First-principles data

With DFT (PBEsol), we obtain for a (11-20) slab of Zr4CSb2As (No. 164) (7.2 Å slab) a density of states within about 0.2 eV of the Fermi energy of 0.641 states/eV per atom.
With r2SCAN meta-GGA, we obtain for a (11-20) slab of TaVB4 (No. 191) (9.1 Å slab) a density of states within about 0.2 eV of the Fermi energy of 0.354 states/eV per atom.
With SOGGA, we obtain for a (101) slab of TaWSi4 (No. 123) (12.0 Å slab) a density of states within about 0.2 eV of the Fermi energy of 0.431 states/eV per atom.
Calculations on Zr3N2 (No. 167) with r2SCAN meta-GGA yield a density of states within about 0.2 eV of the Fermi energy of 0.418 states/eV per atom.
With MS0, we obtain for a (10-11) slab of Ti2Pd2Sn (No. 166) (11.1 Å slab) a density of states within about 0.2 eV of the Fermi energy of 0.617 states/eV per atom, a spin polarization around the Fermi energy of 26.03 % and a highest spin moment of any atom of 1.203 μ_B.
Calculations on the (101) surface of W2B (I4/mcm) (9.0 Å film) with r2SCAN meta-GGA yield a density of states within about 0.2 eV of the Fermi energy of 0.546 states/eV per atom.
Calculations on Np2Ni2In (No. 127) with HSE06 hybrid DFT (remark: not the ground state) yield a density of states within about 0.2 eV of the Fermi energy of 0.605 states/eV per atom, a spin polarization around the Fermi energy of 30.37 % and a highest spin moment of any atom of 3.555 μ_B.
Calculations on a (100) film of Sr2ZnPAs (about 14 Å thick (on the ordered crystal's own axes), with Sb for the outermost P) with DFT (PBEsol) yield a density of states within about 0.2 eV of the Fermi energy of 0.279 states/eV per atom.